Simulation summary

A surface Ti atom (bonded to 5 N, and to C of the adsorbate; 0.2 Å above the adsorbate-free surface's top heavy atom) beside intact adsorbed tricarbonyl(1,3-cyclohexadiene)ruthenium on clean TiN(100) (coverage 0.86 per nm²) was studied in RPBE ΔSCF on r2SCAN+rVV10 geometries (remark: its lab check passed, but had no case like this; its calibration, in a metal, may not carry over), where its BE(Ti 2p3/2) relative to the Fermi edge with single-line experimental calibration equals 454.75 eV.